DFT results

HF attack with Si–N bond breaking at the Si(NH2)2-NH site of a Si(NH2)2NH(SiH2NH) ring cluster representing silicon nitride in aqueous medium, with 3 extra explicit water molecules and 1 M etchant, via an associative route by DLPNO-CCSD(T)/CBS//B3LYP-D4 plus ωB97M-V/SMD solvation (remark: this method missed its lab check) -> reactant-complex free energy at 25 °C, referenced to the free reactants 9.7 kJ/mol, Gibbs free energy of the first transition state (Si-F bond formation) relative to the separated reactants at 25 °C 18.1 kJ/mol, relative Gibbs energy of intermediate 1 (adduct, 25 °C, separated reactants = 0) -46.2 kJ/mol, G(TS2) − G(separated reactants) for H transfer at 25 °C -20.6 kJ/mol, Gibbs free energy of the second intermediate (adduct) relative to the separated reactants at 25 °C -28.4 kJ/mol, Gibbs energy of the third activated complex (breaking of the Si-N bond and transfer of H) minus that of the separated reactants at 25 °C -26.3 kJ/mol
ZnTe (F-43m), substitutional Ge impurity at the Te site (Ge_Te) by HSE06 -> highest stable charge state 1 e, minimum stable charge state -2 e
Mg+Zr co-substituted AlN in the zinc blende structure (cation site fractions: Mg 4.17%, Zr 4.17%), stress-free, Al44Mg2Zr2N48 SQS supercell, one configuration by HSE06 on r2SCAN+rVV10 geometries (remark: not checked against measurements) -> energy relative to the wurtzite-type (B4) structure 71.2 meV per formula unit
amorphous InGaZnO4 (cooled at 270 K/ps), Ga atom (bonded to 4 O; 2.93 Å from the defect) at interstitial H (charge -1; as H on metal; nearest metals Zn at 1.7 Å, In at 1.9 Å, Ga at 2.9 Å, In at 3.1 Å and Ga at 3.5 Å) by HSE06 on r2SCAN geometries (remark: such values missed their lab check; a learned potential made the glass; usually not the lowest form at this charge; includes a lasting rearrangement of the glass) -> nuclear quadrupole coupling constant C_Q of ⁷¹Ga 17.7 MHz
amorphous 5:1:3 indium-gallium-zinc oxide, O atom (bonded to 3 In and 1 Zn; 3.24 Å from the defect) at an O vacancy holding one H (charge +1; as H on metal; the missing O was bonded to 3 In and 1 Zn; nearest metals Zn at 1.8 Å, In at 2.2 Å, In at 2.3 Å, In at 2.5 Å and In at 3.6 Å) by HSE06 on r2SCAN geometries (remark: such values missed their lab check; a learned potential made the glass) -> ¹⁷O quadrupole coupling C_Q (eQV_zz/h) -2.65 MHz
free-standing Hf0.5Zr0.5O2 slab (parent phase: polar orthorhombic Pca21, orientation: (100), cation layers: 3), bulk polarization along c, layer-by-layer Hf/Zr ordering, no adsorbates, face labels follow the as-cut polarization by r2SCAN+rVV10 (remark: not checked against measurements; the film left that phase as it relaxed, and what it became depends on the search) -> d_1,2 (cation layers numbered from the P+ surface) 2.688 angstrom, d_2,3 (cation layers numbered from the P+ surface) 2.699 angstrom
Ti(CH3CH(CH2)CH3)(CH3)Cl2 adsorbed on Al3Ti(110) terminated by a layer of Al atoms by r2SCAN+rVV10//rev-vdW-DF2 (remark: the same calculation in rev-vdW-DF2 missed its lab check) -> formation energy w.r.t. Ti(s) + CH4(g) + HCl(g) + H2(g) -1.27 eV
Si dangling-bond defect backed by Ge, O and Si, one each, near the interface of HfO2/SiO2 on Si0.75Ge0.25(001) strained to Si, 0.6 Å into the Si0.75Ge0.25 from interface 1, the upper (001) face of Si0.75Ge0.25 against SiO2, total charge 0, reaction: Si-H + H′2 → Si-H′ + HH′ by HSE06 + transition-state theory with a kT/h prefactor (remark: one path at one site in one model; an end point may not be fully relaxed; more than one step, with one saddle converged; this method missed its lab check) -> lg(kf/s⁻¹), ZPE-corrected, at 125 °C -9.9, lg(kf/s⁻¹), ZPE-corrected, at 400 °C -0.4, log10 kr (s⁻¹, ZPE-corrected, T = 125 °C) -13.4, log10 kr (s⁻¹, ZPE-corrected, T = 400 °C) -2.4
gas-phase reaction CoCp(CO) + Si(OH)2(OSiH3)2 → CoH(OSi(OH)(OSiH3)2)Cp(CO), second reactant: a molecular model of a geminal silanol; surface modeled: silica by r2SCAN-D4//ωB97X-D3(BJ) (remark: not checked against measurements) -> 298 K activation enthalpy for the triplet channel measured from the separated-reactant asymptote 82.4 kJ/mol
face-centered cubic Ir, r2SCAN-relaxed structure by LAK -> areal ballistic conductance for transport normal to the (001) plane 1.99 ×10¹⁵ S/m², areal ballistic conductance for transport normal to the (110) plane 1.98 ×10¹⁵ S/m², areal ballistic conductance for transport normal to the (111) plane 1.86 ×10¹⁵ S/m²
otherwise clean Si(001)-(2×1) with one Sb substituent in the nearest equivalent top site unbonded to the site, reaction H* + H* → H2(g) (recombinative desorption) at neighbouring atoms of two dimers in one row (Si-H and Si-H), slab model with a 2.36 nm² lateral cell by RPBE//r2SCAN+rVV10 (remark: not checked against measurements; a bare dimer is flat rather than buckled in some state) -> reaction energy to the separated products 1.45 eV, reaction energy to the adsorbed products, before desorption 1.95 eV
amorphous indium zinc oxide (In:Zn = 5:1 in atomic ratio) with interstitial hydrogen, N = 174 atoms, sample 3, EF − E_CBM = 0, with respect to ½H2 by HISS (remark: a learned potential made the glass; not checked against measurements; includes a lasting rearrangement of the glass) -> energy of formation at the most favourable site as a hydroxyl group with two neighbouring trapped electrons (charge -1) -1.12 eV
gas-phase reaction BCl3 + HF → BFCl2 + HCl by ωB97M-V//PBE0-D3(BJ) (remark: not checked against measurements; the barrier from the reactants' complex may be much higher) -> apparent enthalpy barrier of the single step at 298 K, relative to infinitely separated reactants 57.3 kJ/mol, single-step activation free energy from separated reactants at 298 K and 1 bar 97 kJ/mol, single-step activation free energy from separated reactants at 500 K and 1 bar 125 kJ/mol, single-step activation free energy from separated reactants at 700 K and 1 bar 152 kJ/mol
reaction Mo(N(CH3)2)4* + H* → Mo(N(CH3)2)3* + HN(CH3)2* on Mo(110) by RPBE//rev-vdW-DF2 -> E_act vs. separately adsorbed reactants 1.33 eV
the reaction Co(acac)2* → Co(CH3C(O)CHC(CH2)O)(acac)* + H* on Al/Co-terminated CoAl(110), acac: acetylacetonate by rev-vdW-DF2 -> C-H bond length in the transition state (breaking bond) 1.37 angstrom, ν_imag of the transition state (magnitude, slab frozen) 579 cm^-1, net charge on the adsorbate at the saddle point (Bader partitioning) -1.51 e
TiSi2 (Fddd), vacancy-mediated Si self-diffusion jump, start-to-end distance 2.79 Å, jump vector (0.5, -0.18, 0) in units of the lattice vectors, with the short axis as a, the intermediate as b and the long axis as c by r2SCAN + a wind-force scattering model (remark: this method missed its lab check; its sign is often wrong in transition metals) -> wind effective charge–resistivity product K for current along the hop direction (negative if the atom is pushed with the electrons) -274 μΩ cm, product of wind effective charge and resistivity, K = ρZ*_wind, current along the a axis (negative if the atom is pushed with the electrons) -274 μΩ cm, electron-wind coefficient K = Z*_wind ρ for current along b (negative for a push along the electron flow) -274 μΩ cm
bare Ru(0001), reaction [C2H2O2]H* + RuO4 → [C2H2O2]ORuO2(OH)* at a full inhibitor layer of acetic acid (bound by AcOH → C2H3O2* + ½ H2; 7.6 per nm²), 1.57 nm² cell by optB88-vdW//r2SCAN+rVV10 (remark: not checked against measurements) -> ΔE_rxn (separated reactants → adsorbed products) -0.97 eV
surface reaction RhI* → Rh* + I* on the Al/Rh-terminated RhAl(110) surface by r2SCAN+rVV10//rev-vdW-DF2 (remark: the same calculation in rev-vdW-DF2 missed its lab check) -> Ea from the adsorbed reactant 0.39 eV
HfSiO4 (I41/amd), Si on Hf's site, charge +1, spin 1/2, about C1 symmetry, nucleus: O with 1 Si at 1.63 Å and 2 Hf at 2.13 to 2.24 Å, 2.65 Å from the atom with the most spin by DD-PBE0 on HSE06 geometries (remark: a lower, rearranged state exists) -> ¹⁷O A_iso -5.03 MHz, electron–nuclear dipolar coupling constant T for ¹⁷O (A∥ = A_iso + 2T) -6.61 MHz, ¹⁷O CQ -2.61 MHz, N↑ − N↓ in the atom's Voronoi cell 0.035 electrons
reaction Al(CH3)2Cl* → Al(CH3)2* + Cl* on Al-terminated γ-TiAl(110) precovered with 8.8 Cl per nm², slab area 1.37 × 10⁻¹⁴ cm² per cell by harmonic transition-state theory on RPBE//rev-vdW-DF2 (remark: the barrier may be far too high, as the path may not begin at the reactant's lowest pose; the surface itself rearranges; counts from the reactant's rearranged layer; the search may have missed a lower arrangement of the layer; may include a further rebuilding of the surface; the layer is metastable; getting through the layer probably has a higher barrier; may be too fast, as any rise to the separated fragments isn't counted) -> log10 of the reactive sticking probability at 300 °C, assuming no blocking by the layer -31.9
amorphous 2:1:2 indium-gallium-zinc oxide, O atom (bonded to 3 In and 1 Zn at 2.10 to 2.28 Å), quenched structure 4, no defects by HSE06 on r2SCAN geometries (remark: such values missed their lab check; a learned potential made the glass) -> ¹⁷O quadrupole coupling C_Q (eQV_zz/h) 3.90 MHz
tetragonal (P42/nmc) phase of Hf0.5Zr0.5O2 doped with Be on 3.12% of cation sites, with 1.56% of the O sites vacant for charge compensation, on a (111) polar-phase template at 0% epitaxial strain, in its own energetically favored orientation, one Zr16Hf15BeO63 quasirandom configuration by r²SCAN (remark: not checked against measurements; the tetragonal cell is distorted, and is tetragonal only on average) -> one third of the trace of the optical dielectric tensor 4.81
low quartz (SiO2), substitutional Cr impurity at the Si site (Cr_Si), ground-state configuration in each charge state by r²SCAN (remark: not checked against measurements) -> V_rel (q = -1, EF = VBM) 15.3 Å3, trace of the relaxation volume tensor for q = -1, EF at the CBM 0.3 Å3
Ni2Al3 (P-3m1), interstitial C atom (C_i), C in its ground-state site, adjacent to 1 Ni and 4 Al, diamond as the carbon reference state by r²SCAN (remark: not checked against measurements) -> heat of solution without zero-point correction 2.90 eV